{"compound": "amorphous InGaZn4O7 with an amorphous Al2O3 overlayer", "system": "O atom (bonded to 2 Zn at 1.89 to 1.96 Å and 1 In at 2.01 Å; 4.7 Å from the defect's centre; 6.3 Å into the amorphous InGaZn4O7 from the interface) at N on O's site with added H (charge 0; 6.8 Å into the amorphous InGaZn4O7 from the interface) in a stack", "method": "PBEsol ΔSCF on HSE06 geometries", "remark": "atoms' shifts narrowly missed their lab check; one small model of the interface; includes a wider rearrangement of the stack", "O 1s BE shift (reference: mean peak position inside the amorphous InGaZn4O7, defect absent) [eV]": -0.49, "initial-state term of the O 1s XPS chemical shift, measured from the mean peak position within the amorphous InGaZn4O7 layer of the model without the defect [eV]": -0.61, "O 1s binding energy shift arising from final-state effects, relative to the average line inside the amorphous InGaZn4O7 in the absence of the defect [eV]": 0.12}
{"compound": "wurtzite AlN(0001) thin-film capacitor with its top and bottom Cr(001) electrodes shorted together", "system": "8 cation planes thick, bcc Cr strained to fit the film, abrupt single-domain model, planes counted from the interface that the polarization points away from", "method": "r2SCAN+rVV10", "remark": "not checked against measurements", "layer-averaged cation Bader charge (cation layer 1) [e]": 2.39, "layer-averaged cation Bader charge (cation layer 2) [e]": 2.39, "layer-averaged cation Bader charge (cation layer 3) [e]": 2.39, "layer-averaged cation Bader charge (cation layer 4) [e]": 2.39, "layer-averaged cation Bader charge (cation layer 5) [e]": 2.39, "layer-averaged cation Bader charge (cation layer 6) [e]": 2.39}
{"compound": "surface obtained by adsorbing 10.9 HBr per nm² on the bare (001) face of anatase TiO2", "system": "reaction HBr(g) → HBr(surface, split or whole), cell area 1.28 nm²", "method": "RPBE//r2SCAN+rVV10", "remark": "not checked against measurements; a lower structure may exist; a rebuilt layer, which a real surface needn't reach; the starting surface has a lower form", "mean ΔE_rxn from zero up to this coverage [eV]": -0.40, "mean reaction energy between 7.0 nm⁻² and this coverage [eV]": -0.04}
{"compound": "α-Al2O3", "system": "N_O-Zr_Al associate, charge -1, spin 1/2, about C1 symmetry, nucleus: O with 3 Al at 1.81 to 2.04 Å and 1 Zr at 2.22 Å, 2.22 Å from the atom with the most spin", "method": "PBEsol on HSE06 geometries", "remark": "the sign means little, as η is near 1", "nuclear quadrupole coupling constant of ¹⁷O [MHz]": 2.36}
{"compound": "XeF2 adsorbed on amine-functionalized monoclinic HfO2(001) with bridging NH2 and bridging OH at 3.8 and 3.8 per nm², respectively", "system": "coverage 0.95 per nm², reacted: split into Xe (unbound) and 2 × F (on Hf), 2 Xe-F bonds opened", "method": "rev-vdW-DF2//r2SCAN+rVV10", "remark": "not checked against measurements; the surface is metastable, as it has a lower form; other products may be lower", "E_ads for reactive adsorption from the gas phase (negative if exothermic) [eV]": -3.03}
{"compound": "Sc incorporated at one Si lattice site lying 4.2 Å under the mixed Ru/Si termination of CsCl-type RuSi(110)", "method": "rev-vdW-DF2", "z(Sc) − z(top atoms of clean surface) [Å]": -4.18, "off-center displacement of Sc [Å]": 0.03, "shortest Sc–Ru distance [Å]": 2.59, "shortest Sc–Si distance [Å]": 2.91, "atoms-in-molecules (AIM) charge of scandium [e]": 1.34, "largest host-lattice atomic displacement u_max [Å]": 0.14}
{"compound": "clean W(110) surface", "system": "C atom (in CH3; bonded to 3 H, and to 3 W of the surface) of the adsorbed product of the step NMe2* → NMe* + CH3* (earlier: NMe2 is adsorbed alone), adsorbate coverage of 0.88 per nm²", "method": "PBEsol ΔSCF on r2SCAN+rVV10 geometries", "remark": "not checked against measurements; the product may have lower forms", "core-level C 1s binding-energy shift (relative to C bonded to 3 H and N in gaseous HNMe2, after adding the adsorbate-free surface's work function) [eV]": -1.92}
{"compound": "the aqueous half-reaction [CuF2(H2O)4]⁺ + e⁻ ⇌ [CuF2(H2O)4]", "method": "ωB97M-V/SMD//B3LYP-D4 with 12 explicit outer waters", "remark": "the method's mean absolute error on like measurements is 0.19 V; a species often fell apart among outer waters; a structure keeps a stray imaginary mode", "standard-state reduction potential referenced to SHE [V]": 2.61}
{"compound": "amorphous InGaZnO4 cooled from the melt at 3 K/ps", "system": "Zn atom (neighbours O at 1.91, 1.97 and 2.05 Å; H at 1.87 Å; nearest metal Zn at 3.12 Å; 1.87 Å from the defect) at an O vacancy holding one H (charge +1; as H on metal; the missing O was bonded to 2 In and 2 Zn; nearest metals Zn at 1.9 Å, In at 2.0 Å, Zn at 2.3 Å, In at 2.4 Å and Ga at 3.4 Å)", "method": "HSE06 on r2SCAN geometries", "remark": "such values missed their lab check; a learned potential made the glass", "⁶⁷Zn quadrupolar coupling constant C_Q [MHz]": -26.8, "asymmetry parameter of the nuclear quadrupole interaction": 0.41}
{"compound": "formation of N2* and O* from N2O* on the Mo(110) slab with EtCp preadsorbed at a surface density of 2.3 nm⁻²", "system": "A = 1.75 nm²", "method": "optB88-vdW//rev-vdW-DF2", "remark": "the same calculation in rev-vdW-DF2 missed its lab check on clean surfaces' barriers; an adsorbed state may be short-lived; it may split as it lands", "activation energy from the adsorbed reactant [eV]": 0.03}
{"compound": "trigonal Ni2Al3", "space_group": "No. 164", "system": "Cu_Ni center", "method": "PBEsol on r2SCAN geometries", "remark": "not checked against measurements", "Cu impurity formation energy, referenced to bulk Cu and bulk Ni [eV]": 0.82}
{"compound": "α-quartz SiO2", "space_group": "No. 154", "system": "Ir_i center, charge +2, spin 1/2, about C1 symmetry, nucleus: O with 2 Si at 1.61 to 1.62 Å, 3.5 Å from the atom with the most spin", "method": "DD-PBE0 on HSE06 geometries", "Fermi contact hyperfine coupling a_iso of ¹⁷O [MHz]": -1.50, "electron–nuclear dipolar coupling constant T for ¹⁷O (A∥ = A_iso + 2T) [MHz]": -0.92, "nuclear quadrupole coupling constant of ¹⁷O [MHz]": -5.45, "net unpaired spin inside the atomic Voronoi polyhedron [electrons]": 0.008}